Computed values

With r2SCAN+rVV10, we obtain for a surface Hf atom (bonded to 7 O; 1.8 Å below the adsorbate-free surface's top heavy atom) beside intact adsorbed NbCl5 on hydroxylated (-111) face of monoclinic-phase HfO2 bearing 2.3 terminal and 2.3 bridging OH groups per square nanometer (coverage = 0.76/nm2) (remark: a bond of the surface opens) a distance from Hf to its nearest bonded O neighbour of 2.05 angstrom and a longest Hf–O bond length of 2.26 angstrom.